Simulation summary

zinc-blende CuCl [F4̄3m, cubic] by r2SCAN+rVV10//rev-vdW-DF2 (remark: not checked against measurements; has imaginary modes) → ΔGf(200 °C) from Cu(s) and Cl₂(g, 1 bar), harmonic approximation -0.440 eV per atom, ΔGf(300 °C) from Cu(s) and Cl₂(g, 1 bar), harmonic approximation -0.413 eV per atom, ΔGf(400 °C) from Cu(s) and Cl₂(g, 1 bar), harmonic approximation -0.387 eV per atom
amorphous indium gallium zinc oxide with an atomic ratio of In:Ga:Zn = 1:3:6, Zn atom (bonded to 4 O; 2.38 Å from the defect) at interstitial H (charge +1; as a hydroxyl; nearest metals Ga at 2.4 Å, Zn at 2.4 Å, Ga at 2.6 Å, In at 2.9 Å and Ga at 3.1 Å) by LAK on r2SCAN geometries (remark: such values missed their lab check; a learned potential made the glass) → ⁶⁷Zn NQCC (C_Q) -22.6 MHz
reaction CH2N* → CH2* + N* on Si-terminated ZrSi2(021) (axes c < a < b) by rev-vdW-DF2 → C–N distance in the transition state, breaking bond 1.99 Å, imaginary frequency of the transition state (magnitude, rigid slab) 447 cm⁻¹, q_Bader(ads) at the TS -2.12 e, ΔE_ZPE‡ for the forward reaction -0.08 eV
reaction (Cp)* → CHCHCHCHCH* on Si-terminated PtSi(011) (axes b < a < c) by rev-vdW-DF2 (remark: this method missed its lab check) → forward activation barrier from the adsorbed reactant 1.79 eV
abstraction reaction Nb(CH₃)₃Cl₂ + SiH₃ → Nb(CH₃)₃Cl + SiH₃Cl in the gas phase by r2SCAN-D4 on a saddle from the learned potential OrbMol-v2 (remark: not checked against measurements; DFT didn't confirm this saddle) → electronic energy of the doublet transition state relative to the separated reactants -48.2 kJ mol⁻¹
monoclinic HfO₂, vacancy–H defect pair (V_{Hf}–Hᵢ), charge -3 by r²SCAN (remark: such values missed their lab check) → initial-state shift in O 1s core-electron binding energy (ΔCEBE) from its perfect-crystal value, for a single atom 1.5 Å from the defect center -0.14 eV, initial-state shift in O 1s core-electron binding energy (ΔCEBE) from its perfect-crystal value, for a single atom 1.9 Å from the defect center -1.26 eV, initial-state shift in O 1s core-electron binding energy (ΔCEBE) from its perfect-crystal value, for a single atom 2.3 Å from the defect center -1.30 eV, initial-state shift in O 1s core-electron binding energy (ΔCEBE) from its perfect-crystal value, for a single atom 2.6 Å from the defect center -1.18 eV, initial-state shift in O 1s core-electron binding energy (ΔCEBE) from its perfect-crystal value, for a single atom 2.7 Å from the defect center -1.31 eV, initial-state shift in O 1s core-electron binding energy (ΔCEBE) from its perfect-crystal value, for a single atom 2.8 Å from the defect center -1.36 eV
gas-phase ion-pair formation e⁻ + TiCpF3 → TiCpF2⁺ + F⁻ + e⁻ by PBE0-D3(BJ)//ωB97X-D3(BJ) (remark: not checked against measurements) → thermodynamic threshold (T = 0 K) 9.68 eV
(100)-oriented TiO₂/ZrO₂ superlattice in the rutile structure, 3 and 1 cation planes in turn, stress-free, space group P2 by r2SCAN+rVV10 (remark: not checked against measurements) → average Ti–ligand bond length 1.955 Å, minimum Ti bond distance d_min 1.874 Å, effective co-ordination number of titanium 5.7, maximum Ti displacement from the ideal position 0.16 Å, average Zr–ligand bond length 2.074 Å, minimum Zr bond distance d_min 2.054 Å
bare Co(0001), HfCl4 adsorbed on a full inhibitor layer of (dimethylamino)trimethylsilane (bound by SiMe3(NMe2) → SiC5H14N* + ½ H2; 2.0 per nm²), less one molecule per cell,, 1.47 nm² cell by transition-state theory on r2SCAN+rVV10 (remark: not checked against measurements; with estimated vibrations) → Arrhenius desorption activation energy of the intact molecule at 250 °C 2.47 eV, log10(A_des / s⁻¹) for molecular desorption at 250 °C 17.5, log10(k_des/s⁻¹) for molecular desorption at 150 °C -11.9, log10(k_des/s⁻¹) for molecular desorption at 250 °C -6.3, log10(k_des/s⁻¹) for molecular desorption at 350 °C -2.5
TiAl₃ [I4/mmm, tetragonal], Fe at the Ti position (Fe_{Ti}) by r²SCAN (remark: not checked against measurements) → solution energy of Fe relative to bulk Fe and bulk Ti 1.49 eV
amorphous oxide of In and Zn in the atomic ratio 2:1, O atom (bonded to 4 In; 3.19 Å from the defect) at an O vacancy holding one H (charge -1; as H on metal; the missing O was bonded to 3 In; nearest metals In at 1.5 Å, In at 2.1 Å, In at 2.4 Å, Zn at 2.4 Å and In at 3.6 Å) by r²SCAN (remark: not checked against measurements; a learned potential made the glass; it may ionize in a larger cell; metals trap two of the electrons, and in HSE06 such forms are almost never as stable as charge +1; includes a lasting rearrangement of the glass; without the cell's charged background, about 0.2 eV higher per unit of positive charge; with the core hole its sign may differ) → O 1s XPS binding energy shift (initial-state approximation) referenced to the mean of all O sites in the defect-free film 0.82 eV, initial-state ΔBE(O 1s) vs. the same atom without the defect 0.09 eV
dissociation of adsorbed SiClI₃ into adsorbed SiI₃ and an adsorbed Cl atom on Si-terminated MnP-type RhSi(011) (axes b < a < c) by RPBE//rev-vdW-DF2 (remark: the path may rise further; only an estimate, as no saddle converged; a reactant or product has no intact minimum) → saddle-point energy with respect to the gaseous reactant 0.46 eV
AlMe3 adsorbed on Si(100)-(2×1), with one OH and one H on each dimer, and every OH on the same side of the row, coverage 0.85 per nm², intact by HSE06-D3//r2SCAN+rVV10 (remark: not checked against measurements; counts from the monomer, though the vapour can be largely dimers; at best metastable, as a reacted form is lower in r2SCAN+rVV10) → energy of adsorption, negative when adsorption is favorable -1.31 eV
gas-phase reaction SiMe3(tBu) → SiMe3 + tBu by a collision-limit estimate on ωB97M-V//PBE0-D3(BJ) (remark: not checked against measurements) → log10 of the upper limit to the high-pressure-limit rate constant (s⁻¹) at 200 °C -18.3, log10 of the upper limit to the high-pressure-limit rate constant (s⁻¹) at 300 °C -11.5, log10 of the upper limit to the high-pressure-limit rate constant (s⁻¹) at 400 °C -6.8
reaction CBr₂I₂(g) → CBrI₂(g) + Br(g) by B2GP-PLYP-D3(BJ)//ωB97X-D3(BJ) (remark: not checked against measurements) → BDE(0 K) 2.22 eV
OH-terminated amorphous SiO₂ (4.1 OH nm⁻²), reaction [C2F3O2]* + Ru(tmm)(CO)3 → [C2F3O2]Ru(tmm)(CO)2* + CO (Ru(tmm)(CO)3 = tricarbonyl(trimethylenemethane)ruthenium) at a full inhibitor layer of CF3COOH (bound by CF3COOH + OH* → C2O2F3* + H2O; 3.4 per nm²), 1.45 nm² cell, gas at 10 Pa by transition-state theory on r2SCAN+rVV10 (remark: not checked against measurements; an unconfirmed saddle; one patch of a glass that a learned potential made; the slab has a lower form; with estimated vibrations) → log10 of the net rate per site in s⁻¹ at 150 °C, ignoring competing reactions -18.3, log10 of the net rate per site in s⁻¹ at 250 °C, ignoring competing reactions -15.1, log10 of the net rate per site in s⁻¹ at 350 °C, ignoring competing reactions -12.9